* trigonal V3NbTa4C4 (P3m1, #156), neutral C_i center, 48-site supercell, all Δμ = 0 relative to the elemental phases: DFT-r2SCAN E_f -0.66 eV
* monoclinic SnAu2Cu3 (C2, #5): DFT-r2SCAN E_form 0.01 eV/atom
* orthorhombic Bi2SSe2(001) surface (Pnma, #62), 17.3 Å slab: DFT-PBEsol γ_surf 0.32 J m-2
* monoclinic Zn2Ba2PAsO (Cm, #8), Cu_Zn center (site 2 of 2), 1 in every 8 substituted: DFT (LDA) (remark: doubtful: it includes the strain energy of another functional's geometry) energy of substitution 0.83 eV
* Ti2GaN, (11-20) film, about 9 Å thick (on the ordered crystal's own axes), with Hf for the outermost Ti: DFT-r2SCAN (remark: doubtful) E_vac − EF 3.36 eV
* half-Heusler PtDySb: CHGNet 0.3.0 (machine-learned potential) atomic volume 24.1 Å³/atom
* monoclinic KMnF3 (potassium manganese trifluoride) (P2_1/m, #11), (100)-oriented surface, 8.8 Å slab: DFT-HSE06 (remark: not the ground state) ionisation energy 5.53 eV
* monoclinic SnSi2Se6 (C2/c, #15): DFT-PBEsol atomic volume 26.8 Å³/atom
* tetragonal Cu2BeI4 (I-42m, #121): SevenNet-0 (machine-learned potential) E_form -0.46 eV/atom
* orthorhombic Al2In3As4Sb(010) surface (Imm2, #44), 8.5 Å slab: DFT-r2SCAN calculated E_gap 0.98 eV
* Ni2CoMo, slab cut parallel to the (001) plane, film thickness ca. 8 Å, {0001} surface in the underlying hexagonal setting, Ir substitution at the outermost Co positions: BEEF-vdW density of states N(E) averaged over approximately EF ± 0.2 eV 0.861 states/eV per atom
* orthorhombic ZrGe (zirconium monogermanide) (Cmcm, #63), (010)-oriented surface, 20.1 Å slab: GAM calculated E_gap 0.00 eV; vs observed: bulk ZrGe (Pnma): band gap = 0 eV (metallic, no gap)
* tetragonal ZnGdAsO(100) surface (P4/nmm, #129), 5.9 Å slab: DFT-PBEsol average nearest-neighbor distance ⟨dNN⟩ 2.302 Å, z_max − z_min of the slab's atomic positions 4.402 Å, shortest nearest-neighbor distance 2.143 Å
* L12 GaFe3 (Pm-3m, #221), Li_Fe center, 1 in every 24 substituted: DFT-HSE06 (remark: doubtful: it includes the strain energy of another functional's geometry) energy of substitution 0.29 eV
* tetragonal MoBe12 (I4/mmm, #139), neutral v_Be center (12-fold site), 52 atoms per supercell: DFT-PBEsol density of states N(E) averaged over approximately EF ± 0.4 eV 0.190 states/eV per atom
* tetragonal NbTi2ZrN4 (P4mm, #99), Sn_Ti center (site 1 of 2), 1 in every 8 substituted: DFT-PBEsol density of states N(E) averaged over approximately EF ± 0.4 eV 0.417 states/eV per atom
* rhombohedral CeSrN2 (R-3m, #166), neutral v_Sr center, 28 atoms per supercell: DD-PBE0 calculated max. energy gap near EF 1.728 eV, calculated gap between the highest occupied and lowest unoccupied levels 0.000 eV, net spin magnetic moment per cell 2 Bohr magnetons, largest local magnetic moment (spin contribution) 0.168 Bohr magnetons
* Ag2SiTe3 (Cc), Br substituting for Te (site 1 of 3), 1 in 18: DFT-HSE06 calculated max. energy gap near EF 0.938 eV, calculated gap between the highest occupied and lowest unoccupied levels 0.000 eV
* orthorhombic La4HF3Cl8 (Imm2, #44): DFT-r2SCAN average electronic part of the relative permittivity 3.134, static refractive index n(0) averaged over directions 1.770
* tetragonal Ir3Mn (I4/mmm, #139), neutral N_i center, iridium-rich, 32 atoms/cell: r2SCAN+rVV10 (remark: doubtful: it includes the strain energy of another functional's geometry) E_f 2.43 eV
* triclinic CuSc2LuO6 (P-1, #2): MACE-MPA-0+D3(BJ) (machine-learned potential) E_form -2.99 eV/atom
* rhombohedral Ga2SeS (R3m, #160), nanosheet, 3 ML: rSCAN (remark: doubtful) E_vac − E_CBM 3.64 eV
* Na5BrI4 (I4/mmm), (001) surface, 15.8 Å film: DFT-HSE06 average nearest-neighbor distance ⟨dNN⟩ 3.121 Å, z_max − z_min of the slab's atomic positions 12.81 Å, shortest nearest-neighbor distance 3.053 Å
* zinc blende beryllia(110) surface, 8.1 Å slab: DFT-HSE06 calculated direct band gap 7.350 eV; vs observed: bulk BeO (P63mc): band gap = 10.6 eV
* tetragonal CuIr2Sc3(110) surface (P4/mmm, #123), 4.4 Å slab: BEEF-vdW (remark: doubtful) density of states N(E) averaged over approximately EF ± 0.2 eV 0.686 states/eV per atom
* cubic Ag3Pt (Pm-3m, #221), Ir_Pt center, 1 in every 8 substituted: DFT-HSE06 density of states N(E) averaged over approximately EF ± 0.4 eV 0.288 states/eV per atom
* tetragonal Mo5Ta4 (I4/mmm, #139): rev-vdW-DF2 density of states N(E) averaged over approximately EF ± 0.4 eV 0.685 states/eV per atom
* Hf5S8Se2, neutral v_Hf center (next to 4 S and 2 Se) in a sheet, 30 atoms per supercell: DFT-HSE06 (remark: doubtful: the cell, or its vacuum, may be too small for this result) E_vac − EF 6.97 eV
* monoclinic Zr7C3N4 (C2/m, #12), neutral v_Zr center (site 1 of 4), 42 atoms per supercell: DFT-HSE06 density of states N(E) averaged over approximately EF ± 0.4 eV 0.205 states/eV per atom
* tetragonal Zn11Ca (I4_1/amd, #141), neutral v_Zn center (site 3 of 3), 24 atoms per supercell: HSEsol density of states N(E) averaged over approximately EF ± 0.4 eV 0.204 states/eV per atom
* cubic tripotassium bismuthide: DFT-HSE06 calculated max. energy gap near EF 0.729 eV, calculated gap between the highest occupied and lowest unoccupied levels 0.729 eV
* monoclinic Cu6Ni5 (C2/m, #12): EAM (force field) B0 134 GPa